orthorhombic AgHgO4V [Fdd2]; DFT (r2SCAN); formation energy -1.4 eV atom⁻¹
MgCoCrO4 [Imma]; DFT (r2SCAN); formation energy -2.2 eV atom⁻¹
La4Ir9Si2 [P-3m1]; r2SCAN+rVV10; formation energy -0.8 eV atom⁻¹
trigonal BeCu7Sc4 [P-3m1]; DFT (r2SCAN); formation energy -0.2 eV atom⁻¹
dolomite (calcium magnesium carbonate); DFT (r2SCAN); formation energy -2.3 eV atom⁻¹; vs lab value: formation enthalpy -2324.5 kJ/mol (dolomite, 298 K)
KLaZr7O16 [R3]; DFT (r2SCAN); formation energy -3.7 eV atom⁻¹
monoclinic KSe8Ti5 [C2/m]; DFT (r2SCAN); formation energy -1.4 eV atom⁻¹
cubic Cd6O8Sn [Fm-3m]; hybrid DFT (HSE06); formation energy -1.2 eV atom⁻¹
orthorhombic Na2PdSe2 [Immm]; r2SCAN+rVV10; formation energy -0.9 eV atom⁻¹
tetragonal Ga3I [I-42d]; r2SCAN+rVV10; formation energy 0.0 eV atom⁻¹
triclinic FMo3O35Sc17Tc [P1]; DFT (r2SCAN); formation energy -3.4 eV atom⁻¹
rhombohedral F48Mg8Si7Th [R-3]; DFT (r2SCAN); formation energy -3.7 eV atom⁻¹
tetragonal CsCuNi4S2Sn [P4/mmm]; r2SCAN+rVV10; formation energy -0.5 eV atom⁻¹
hexagonal potassium peroxide (K2O2) [P-62m]; DFT (r2SCAN); formation energy -1.2 eV atom⁻¹; vs lab value: K2O2 (Cmce): formation enthalpy -1.28 eV/atom (298.15 K)
monoclinic GeO6Ta2 [Cc]; r2SCAN+rVV10; formation energy -2.7 eV atom⁻¹
orthorhombic AlFe6Mn [Cmmm]; DFT (r2SCAN); formation energy 0.0 eV atom⁻¹